DFT results

Within transition-state theory on HSE06-D3(BJ)//r²SCAN+rVV10, the reaction OH* + triazole → C2H2N3* + H2O (triazole = 1,2,4-triazole) on amorphous Al2O3 with 7.2×10¹⁴ OH/cm² (1.11 nm² supercell, gas pressure 10 Pa) (remark: r2SCAN+rVV10 missed its lab check on sticking probabilities; a lower path may exist; includes a surface proton's move; one patch of a glass that a learned potential made; other bonds change too; the slab has a lower form) is found to have a log10 of the net rate per site in s⁻¹, ignoring competing reactions (150 °C) of -1.1, a log10 of the net rate per site in s⁻¹, ignoring competing reactions (250 °C) of 1.6, a log10 of the net rate per site in s⁻¹, ignoring competing reactions (350 °C) of 1.8 and a log10 of the net rate per site in s⁻¹, ignoring competing reactions (450 °C) of 1.4.
An O atom (bonded to 2 In and 1 Zn; 3.05 Å from the defect) at interstitial H (charge -1; as H on metal; nearest metals Ga at 1.6 Å, Ga at 2.3 Å, In at 2.5 Å, Ga at 3.0 Å and Ga at 3.2 Å) in amorphous phase of InGaZnO4 (270 K/ps quench) was studied in DFT-r2SCAN (remark: not checked against measurements; a learned potential made the glass; usually not the lowest form at this charge; without the cell's charged background, about 0.2 eV higher per unit of positive charge; with the core hole its sign may differ), where its initial-state O 1s binding-energy shift (relative to its element's mean in the defect-free film) equals -0.12 eV and its initial-state O 1s binding-energy shift (relative to the same atom without the defect) equals 0.26 eV.
the gas-phase dissociative ionization e⁻ + HNsBu2 → CH3CHNHCH(CH3)CH2CH3⁺ + C2H5 + 2 e⁻ (parent molecule: di-sec-butylamine) was studied in ωB97M-V//ωB97X-D3(BJ), where its thermochemical threshold energy at 0 K equals 8.38 eV.
TiO2 in the rutile structure with Si occupying 1 of the Ti sites in 8 formula units ((101) film coherently strained to SnO2, space group P1, axes of the ideal rutile cell) was studied in DFT-PBEsol (remark: not checked against measurements; undoped rutile TiO2 comes out much too soft; includes local shifts around the defects), where its mean polar displacement of Ti along a equals 0.035 Å, its mean polar displacement of Ti along b equals 0.008 Å and its mean polar displacement of Ti along c equals 0.003 Å.